Simulation summary

compound & space group & system & functional & result \\
\hline
strontium magnesium copper arsenide (Sr₂MgCu₃As₄) & P4̄m2 & Al_As (site 2 of 3), 1 out of 16 & HSE06 & mean density of states in a window of roughly ±0.4 eV centred on EF 0.138 states/eV per atom \\
BaCaZn & P4/nmm & Ag substituting for Zn, 1 in 8 & vdW-DF2 & energy of substitution -0.1 eV \\